DFT results

Compound, Symmetry, Functional, Volume per atom [Å³ per atom]
SnCo₂Zr₆, #71, r2SCAN, 20.4